Computed values

Al₆Ti₄WMo (Cm) by PET-MAD-S 1.6 (machine-learned potential) (remark: doubtful: it relaxed to a cell whose proportions differ from the given one's by over 8%) -> speed of sound (shear waves, polycrystal) 3.349 km/s, Debye characteristic temperature from elastic data 443.8 K
Cd₂Zn₂STe₃ (Cmm2) by PET-OMat-S (machine-learned potential) -> speed of sound (shear waves, polycrystal) 1.826 km/s, Debye characteristic temperature from elastic data 195.4 K
Ca2Pd2TeSeO12 (C2) by PBEsol -> speed of sound (shear waves, polycrystal) 3.260 km/s, Debye characteristic temperature from elastic data 467.0 K
Bi₂Ga₂Pt₄Zr₃Hf (C2) by PET-OMAD-S (machine-learned potential) -> speed of sound (shear waves, polycrystal) 2.238 km/s, Debye characteristic temperature from elastic data 270.6 K
Cr₈BC₃ (P422) by SevenNet-l3i5 (machine-learned potential) -> speed of sound (shear waves, polycrystal) 4.412 km/s, Debye characteristic temperature from elastic data 702.3 K
Hg₄CdS₂Se₃ (Cm) by Stillinger-Weber (force field) -> speed of sound (shear waves, polycrystal) 1.758 km/s, Debye characteristic temperature from elastic data 195.8 K
Rh₂CoSe₃S (R3̄m) by SevenNet-0 (machine-learned potential) -> speed of sound (shear waves, polycrystal) 1.757 km/s, Debye characteristic temperature from elastic data 223.9 K
Cs2CuAgCrTe4 (Cm) by SevenNet-0 (machine-learned potential) -> speed of sound (shear waves, polycrystal) 1.179 km/s, Debye characteristic temperature from elastic data 123.4 K
RhCo8 (I4/mmm) by PBEsol -> speed of sound (shear waves, polycrystal) 3.445 km/s, Debye characteristic temperature from elastic data 516.9 K
Hg₃CdCa₄Ge₄ (I4̄2m) by PET-OMat-S (machine-learned potential) -> speed of sound (shear waves, polycrystal) 1.865 km/s, Debye characteristic temperature from elastic data 213.0 K
Al₂Cu₂ZnTe₆ (P1) by PET-OMat-S (machine-learned potential) -> speed of sound (shear waves, polycrystal) 1.453 km/s, Debye characteristic temperature from elastic data 157.5 K
TiHfMgO₅ (Cmc2₁) by SevenNet-0 (machine-learned potential) -> speed of sound (shear waves, polycrystal) 3.329 km/s, Debye characteristic temperature from elastic data 476.9 K